Al4NiPdY2 (Amm2) by PET-OMat-S (machine-learned potential) -> formation energy -0.72 eV per atom
Cd2MgCl6 (C2/m) by LDA -> formation energy -1.52 eV per atom